According to hybrid DFT (HSE06), a complex of Ca at the Ga position and Sc at the Ga position in α-gallium mononitride (charge +1, spin 1, about Cs symmetry, nucleus: N with 4 Ga at 1.93 to 1.96 Å, 2.89 Å from the atom with the most spin, mean of 2 alike) has a smallest-magnitude principal value of the ¹⁴N hyperfine tensor of 0.09 MHz, an intermediate-magnitude principal value of the ¹⁴N hyperfine tensor of 0.10 MHz, a largest-magnitude principal value of the ¹⁴N hyperfine tensor of 5.78 MHz and a core-polarization correction to the ¹⁴N Fermi-contact hyperfine coupling of -1.88 MHz.